Computed values

According to unimolecular rate theory on ωB97M-V//PBE0-D3(BJ), gaseous Ru(CO)4 (N2 bath gas at 100 Pa, reactant at 10 Pa) (remark: this method missed its lab check on main-group rates; faster routes may be missing) has a log10 of an upper bound on the summed rates of all one-step unimolecular decomposition channels in s⁻¹ at 100 °C of -7.3, a log10 of an upper bound on the summed rates of all one-step unimolecular decomposition channels in s⁻¹ at 200 °C of -1.8, a log10 of an upper bound on the summed rates of all one-step unimolecular decomposition channels in s⁻¹ at 300 °C of 1.8, a log10 of an upper bound on the summed rates of all one-step unimolecular decomposition channels in s⁻¹ at 400 °C of 3.8 and a T at which k_uni,max = 0.01 s⁻¹ (upper bound, all one-step unimolecular decomposition channels) of 195 °C.
According to unimolecular rate theory on PBE0-D3(BJ), gaseous Ru(EtCp)(dmpd) (10 Pa in 100 Pa of N2, dmpd: 2,4-dimethylpentadienyl) (remark: the same calculation in ωB97M-V missed its lab check on main-group rates) has a log10 of an upper bound on the summed rates of all one-step unimolecular decomposition channels in s⁻¹ at 100 °C of -26.7, a log10 of an upper bound on the summed rates of all one-step unimolecular decomposition channels in s⁻¹ at 200 °C of -16.9, a log10 of an upper bound on the summed rates of all one-step unimolecular decomposition channels in s⁻¹ at 300 °C of -10.5, a log10 of an upper bound on the summed rates of all one-step unimolecular decomposition channels in s⁻¹ at 400 °C of -6.1 and a T at which k_uni,max = 0.01 s⁻¹ (upper bound, all one-step unimolecular decomposition channels) of 525 °C.
At the unimolecular rate theory on ωB97M(2)//PBE0-D3(BJ) level, gaseous CH2CHCHCHCCH (10 Pa in 100 Pa of N2) (remark: the same calculation in ωB97M-V missed its lab check on main-group rates; faster routes may be missing) shows a log10 of an upper bound on the summed rates of all one-step unimolecular decomposition channels in s⁻¹ at 100 °C of -39.6, a log10 of an upper bound on the summed rates of all one-step unimolecular decomposition channels in s⁻¹ at 200 °C of -27.6, a log10 of an upper bound on the summed rates of all one-step unimolecular decomposition channels in s⁻¹ at 300 °C of -19.8 and a log10 of an upper bound on the summed rates of all one-step unimolecular decomposition channels in s⁻¹ at 400 °C of -14.3.
At the unimolecular rate theory on ωB97M(2)//PBE0-D3(BJ) level, gaseous AlH(CH3)F (N2 bath gas at 100 Pa, reactant at 10 Pa) (remark: the same calculation in ωB97M-V missed its lab check on main-group rates) shows a log10 of an upper bound on the summed rates of all one-step unimolecular decomposition channels in s⁻¹ at 100 °C of -31.8, a log10 of an upper bound on the summed rates of all one-step unimolecular decomposition channels in s⁻¹ at 200 °C of -21.6, a log10 of an upper bound on the summed rates of all one-step unimolecular decomposition channels in s⁻¹ at 300 °C of -15.0, a log10 of an upper bound on the summed rates of all one-step unimolecular decomposition channels in s⁻¹ at 400 °C of -10.5 and a T at which k_uni,max = 0.01 s⁻¹ (upper bound, all one-step unimolecular decomposition channels) of 750 °C.